[r²SCAN] SnCaS₂ in P4/mmm, tetragonal, biaxially strained by +1.5% in the (001) plane: V/N = 24 Å³ per atom